free-standing Hf₀.₅Zr₀.₅O₂ slab (parent phase: antipolar orthorhombic Pbca, orientation: (100), cation layers: 6), indexed on a 10.0 × 5.2 × 5.1 Å cell, Hf and Zr in alternate planes, at -3% biaxial strain, bare by r2SCAN+rVV10 (remark: not checked against measurements; it may have no barrier to the lower form; only metastable) => spacing between cation layers 1 and 2 (counted from the surface, mean of both faces) 2.657 Å, spacing between cation layers 2 and 3 (counted from the surface, mean of both faces) 2.749 Å, spacing between cation layers 3 and 4 (counted from the surface, mean of both faces) 2.397 Å
isolated slab with 2 metal-atom layers built from bulk P42/nmc HfO₂ in the (101) orientation, indexed on a 3.6 × 3.6 × 5.2 Å cell, bare by r2SCAN+rVV10 (remark: not checked against measurements) => spacing between cation layers 1 and 2 (counted from the surface, mean of both faces) 2.816 Å
a free-standing (111) film of 8 cation layers cut from cubic P-43m ZrO2, bare, held to its symmetry by r2SCAN+rVV10 (remark: not checked against measurements; keeps its phase only while its symmetry is held) => spacing between cation layers 1 and 2 (counted from the face with the higher vacuum level) 2.899 Å, spacing between cation layers 2 and 3 (counted from the face with the higher vacuum level) 2.949 Å, spacing between cation layers 3 and 4 (counted from the face with the higher vacuum level) 2.945 Å, spacing between cation layers 4 and 5 (counted from the face with the higher vacuum level) 2.947 Å, spacing between cation layers 5 and 6 (counted from the face with the higher vacuum level) 2.945 Å, spacing between cation layers 6 and 7 (counted from the face with the higher vacuum level) 2.950 Å